| crystal | symmetry | case | functional | specific surface energy [J/m²] |
|---|---|---|---|---|
| BiInO3 | Pbam | (110) surface | DFT-r2SCAN | 0.86 |